First-principles data

[r2SCAN+rVV10] normal-density amorphous SiO₂ generated by bond switching, one triplet O2 molecule, at one cell's bottleneck, in a ring of 7 Si and 7 O atoms, centred 2.46 Å from the nearest atom of the undisturbed glass, closest contact O to O 2.52 Å, at the transition state (remark: the glass is a bond-switching model; the search can miss sites where the gas takes an electron or reacts): guest harm. vib. freq. (highest, glass fixed) = 1620 1/cm, 2nd largest harmonic wavenumber of the guest species with the host immobilized = 260 1/cm, 3rd highest harmonic normal-mode frequency of the gas species with the glass network fixed = 230 1/cm, ω_harm of the guest (4th highest mode, fixed host) = 180 1/cm, ω_harm of the guest (5th highest mode, fixed host) = 180 1/cm
[a collision-limit estimate on r2SCAN-D4//PBE0-D3(BJ)] gas-phase reaction Sc(C5Me5)3 → Sc(C5Me5)2 + C5Me5 (remark: not checked against measurements): upper bound on log10(k∞/s⁻¹) at 200 °C = 11.1
[LC-ωPBE] Si(001)/SiO₂ system, Si dangling bond (backed by three Si, a model of the Pb1 centre) near the interface, 0.6 Å into the Si from interface 2, total charge 0, reaction: Si• + H2 → Si-H + H (remark: one path at one site in one model; the same calculation in HSE06 missed its lab check): barrier for the forward reaction = 0.99 eV
[ωB97M-V//ωB97X-D3(BJ)] gaseous MoEtCl⁺, cation of: chloro(ethyl)molybdenum: spin multiplicity of the ground state = 4
[harmonic transition-state theory on rev-vdW-DF2] SiF₂I_ad → SiF₂_ad + I_ad on RhSi(011) (MnP-type, Si-terminated, axes b < a < c) (remark: this method missed its lab check on barriers; the saddle has no imaginary mode on a rigid slab): lg(k_fwd/s⁻¹) at 200 °C = 12.2, lg(k_fwd/s⁻¹) at 300 °C = 12.2, lg(k_fwd/s⁻¹) at 400 °C = 12.2, 300 °C reverse rate constant per site at unit coverages, log10(k/s⁻¹) = 8.1
[optB88-vdW//rev-vdW-DF2] the reaction SiCl2F2* → SiCl2F* + F* on Si-terminated C49-TiSi2(021) (axes a < c < b) (remark: not checked against measurements): ΔEr (each adsorbed species calculated separately) = -0.50 eV
[r2SCAN-D4//ωB97X-D3(BJ)] gaseous Ge(NH2)2, name: diamidogermanium (remark: not checked against measurements): vertical ionization energy = 8.90 eV, adiabatic ionization energy = 8.49 eV
[r2SCAN+rVV10//rev-vdW-DF2] CHCHO(a) → HCO(a) + CH(a) on the iridium (111) surface (remark: the same calculation in rev-vdW-DF2 missed its lab check): forward barrier Ea,fwd, referenced to the adsorbed reactant = 0.59 eV
[r2SCAN with semicore states] In-Ga-O in the amorphous phase (In:Ga at. ratio 1:2), In atom (bonded to 5 O at 2.03 to 2.29 Å), defect-free, quenched sample 1 (remark: such values missed their lab check, which had only other elements; a learned potential made the glass): ¹¹⁵In NQCC (C_Q) = 398 MHz
[RPBE] pseudomorphic Fe on Ir(111) (remark: the same calculation in r2SCAN+rVV10 missed its lab check on wetting): formation energy per atom of monolayer 1 relative to the unstrained bulk metal (negative = wetting) = 0.06 eV, excess surface energy of the monolayer-covered substrate over the bare substrate, bulk-metal reference = 0.14 J/m^2, per-atom atomization energy of the first adsorbed monolayer, to free atoms and the bare substrate = 4.21 eV, E_buried − E_overlayer per film atom, for the first monolayer under the top substrate layer = -0.39 eV
[r2SCAN with HSE06 band edges] inverse spinel Zn₂SnO₄ [#91], Pb incorporated on the Zn sublattice (Pb_{Zn}), on the 4c site with 4 O neighbours at a mean 1.99 Å: zero-phonon transition energy for electron capture by the q = +2 defect = 1.77 eV, Franck-Condon shift dFC for capture of an electron by a center of charge +2 = 0.79 eV, mean phonon energy Eph for capture of an electron by the +2 charge state = 68 meV, Huang–Rhys factor (lower bound) for electron capture in the +2 charge state = 11.6, classical CC-diagram barrier to nonradiative electron trapping by a defect of charge +2 = 0.31 eV, emission bandwidth at 300 K for electron capture by a center of charge +2 = 0.59 eV
[r2SCAN+rVV10] one Ru atom on free-standing pristine monolayer 1H-WS2, where it lands (remark: this method missed its lab check): perpendicular distance from the mid-plane of the sheet = 2.72 angstrom
[r2SCAN+rVV10] antipolar Pbca phase of Hf₀.₅Zr₀.₅O₂, stress-free, one quasi-random Hf16Zr16O64 cell: pseudocubic lattice parameter, shortest axis = 5.012 angstrom, intermediate pseudocubic lattice parameter = 5.065 angstrom, length of the longest pseudocubic cell edge = 5.239 angstrom
[a collision-limit estimate on PBE0-D3(BJ)] gas-phase reaction Hf(NMe2)2 → Hf(NMe2) + NMe2 (remark: not checked against measurements): upper bound on log10(k∞/s⁻¹) at 200 °C = -22.1, upper bound on log10(k∞/s⁻¹) at 300 °C = -14.8, upper bound on log10(k∞/s⁻¹) at 400 °C = -9.7
[DFT-r2SCAN] In-Ga-Zn oxide (amorphous, 2:1:1 metal atomic ratio), O atom (bonded to 1 In, 2 Ga and 1 Zn; to 2 Ga and 1 Zn without the defect; 3.95 Å from the defect) at an O vacancy holding two H (charge 0; as two H on metals; the missing O was bonded to 4 In; nearest metals In at 1.9 Å, In at 2.4 Å, In at 2.6 Å, In at 3.5 Å and In at 3.6 Å) (remark: not checked against measurements; a learned potential made the glass; includes a lasting rearrangement of the glass; with the core hole its sign may differ): initial-state O 1s core-level shift (CLS) from the mean O binding energy in the defect-free film = 0.06 eV, change in the atom's initial-state O 1s binding energy on introducing the defect = 0.67 eV
[transition-state theory on rev-vdW-DF2//r2SCAN+rVV10] bare Cu(111), reaction AlMe3 → C3H8Al* + H* (by C-H scission; AlMe3 = trimethylaluminium) at a full inhibitor layer of butanethiol (bound by BuSH → C4H9S* + ½ H2; 6.1 per nm²), less one molecule per cell,, 1.48 nm² cell, gas at 10 Pa (remark: not checked against measurements; an unconfirmed saddle; assumes that the H is carried off; with estimated vibrations): log₁₀ of the net reaction rate per surface site (s⁻¹) at 150 °C, side reactions ignored = -9.6, log₁₀ of the net reaction rate per surface site (s⁻¹) at 250 °C, side reactions ignored = -7.8, log₁₀ of the net reaction rate per surface site (s⁻¹) at 350 °C, side reactions ignored = -6.6
[RPBE//r2SCAN+rVV10] bare cubic TaN(100), 0.77 nm² cell: φ = 2.94 eV
[PBE0-D3(BJ)//ωB97X-D3(BJ)] the gas-phase ion-pair formation e⁻ + TiHCl3 → TiHCl2⁺ + Cl⁻ + e⁻ (remark: not checked against measurements; a ground state's spin is unsure): 0 K thermochemical limit for the reaction = 9.29 eV
[r2SCAN-D4/SMD//B3LYP-D4] aqueous-phase, H₂PO₄⁻-mediated Si–N hydrolysis of the SiN_x cluster model Si(NH₂)₃-N(SiH₃)₂, 3 further explicit waters, etchant at 1 mol/L, associative path (remark: this method missed its lab check): fourth transition-state free energy with respect to infinitely separated reactants (silicon–nitrogen bond cleavage, 25 °C) = 17.0 kJ mol⁻¹, free energy of the product complex with respect to the isolated reactants at 25 °C = -76.8 kJ mol⁻¹
[r2SCAN+rVV10] unsupported (110) nanosheet comprising 10 cationic layers of orthorhombic Pca21-HfO₂, polar axis c, bare (remark: not checked against measurements; the k-mesh can miss a band edge): electron affinity from the bulk CBM, averaged over both surfaces = 1.24 eV
[rev-vdW-DF2] CH₂CH* dissociation to CH₂C* + H* over the hexagonal MoSi₂(101̄1) surface with Si termination (remark: this method missed its lab check): forward barrier Ea,fwd, referenced to the adsorbed reactant = 1.12 eV
[binary-encounter-Bethe (BEB) theory on Hartree-Fock orbitals with an ωB97M-V threshold] gaseous SbOCl, name: chlorooxoantimony (remark: not checked against measurements): total electron ionization (EI) cross-section maximum = 8.46 Å², incident electron energy at maximum ionization cross section = 72 eV
[DD-PBE0] interstitial N₂ molecule in a-GaZnO with Ga:Zn = 1:5, Fermi level at the conduction band minimum, against N2 gas (remark: a learned potential made the glass; not checked against measurements; without dispersion): s.d. of the q = 0 defect formation energy (DFE) among sites next to voids = 0.42 eV
[DD-PBE0] single H2O inserted as an intact molecule or an OH pair into an a-InGaZnO₄ model cooled at 270 K/ps, at a site beside a void where it rests at charge 0 as two hydroxyls, with O bonded to Zn at 2.12 Å, In at 2.20 Å, In at 2.26 Å, and O bonded to Zn at 1.92 Å, In at 2.10 Å, Fermi level at the conduction band minimum, against water vapour (remark: a learned potential made the glass; not checked against measurements, and a related check on crystals missed; without dispersion; one site in one model): formation energy in charge state 0 = -1.77 eV
[r2SCAN ΔSCF on r2SCAN+rVV10 geometries] bare (110)-oriented tungsten surface, C atom (in C5H5; bonded to H and 2 C, and to 2 W of the surface) of the adsorbed product of the step RuCp2 → Ru(C5H5)* + C5H5*, coverage 0.88 per nm² (remark: not checked against measurements; the product may have lower forms): chemical shift of the carbon 1s binding energy relative to C with one H, 2 C and one Ru as neighbours in ruthenocene vapour, with the surface's pre-adsorption work function added = -0.90 eV, initial-state part of the C 1s shift (relative to C bonded to H, 2 C and Ru in gaseous RuCp2, after adding the adsorbate-free surface's work function) = 1.71 eV, final-state (screening) part of the C 1s shift (relative to C bonded to H, 2 C and Ru in gaseous RuCp2, after adding the adsorbate-free surface's work function) = -2.61 eV
[scalar-relativistic MP2] isolated Si⁰–Pd⁰ atom pair, lowest electronic state found, spin-unrestricted (remark: unlike r2SCAN's): net number of unpaired spins at a separation of 0.5 Å = 0.00, net number of unpaired spins at a separation of 0.7 Å = 0.00, net number of unpaired spins at a separation of 1.3 Å = 0.00
[ωB97M-V//ωB97X-D3(BJ)] gas-phase bond fission of VO(OH)₂ yielding V(OH)₂ + O (remark: not checked against measurements; unsure, as CCSD(T) disagrees): D_0 = 5.75 eV
[DFT (LDA)] perovskite-type SrTiO₃ with 1 Ti atom and 2 O atoms removed from a cell of 4 formula units, lowest arrangement found, stress-free, space group Cm, pseudocubic axes a ≤ b ≤ c (remark: not checked against measurements; functionals disagree on whether it's polar; omits the quantum motion that keeps real SrTiO3 non-polar; includes local shifts around the defects): mean Ti polar displacement ⟨ua⟩ = 0.115 angstrom, average b-axis polar displacement of titanium atoms = 0.050 angstrom, mean Ti polar displacement along the c axis = 0.000 angstrom
[DFT-PBEsol] Cu segregant at the Ti-terminated Al(111)/TiN(111) coincidence interface, one solute atom per 0.90 nm², matched at 13:12 surface cells, rotated by 16.1°, TiN strained by -1.7% and -1.7% (remark: the same calculation in r2SCAN missed its lab check; an idealized interface, with no sites tried inside the TiN; the fracture surfaces are metastable; a lower, rearranged form isn't counted; the conductor would break within itself first): solute-induced change in the work of separation per solute atom in the Rice-Wang model, solute on the Al side after fracture (negative = embrittling) = 0.11 eV
[HSE06 on r2SCAN+rVV10 geometries] Zn-doped rocksalt Al₀.₆₇Sc₀.₃₃N with 6.25% cation substitution and charge-compensating vacancies on 2.08% of the nitrogen sites, stress-free, one quasi-random Al29Sc16Zn3N47 cell (remark: not checked against measurements): VBO vs. wurtzite phase, anion-site alignment = 0.90 eV, conduction band minimum relative to that of the wurtzite phase, anion-aligned = 0.24 eV
[rev-vdW-DF2] the reaction Al(EtCp)* → Al* + (EtCp)* on Al/Co-terminated CoAl(110) (remark: DFT didn't follow the whole path): r(Al···C) of the scissile bond in the transition structure = 2.63 angstrom, modulus of the imaginary harmonic frequency of the transition structure on a rigid slab = 37 1/cm, net Bader charge of the adsorbate at the transition state = 0.38 e, ZPE correction to the forward barrier = -0.12 eV
[r2SCAN with HSE06 band edges] zinc-blende BP, Be incorporated on the B sublattice (Be_{B}), in the growth that favours it most, with chemical potentials relative to the elements of -0.23 eV for Be and -0.48 eV for B (remark: not checked against measurements): energy of formation for net charge 0 with the electron chemical potential at the VBM = 1.54 eV, energy of formation for net charge -1 with the electron chemical potential at the VBM = 1.75 eV, E_form (EF at midgap) = 0.77 eV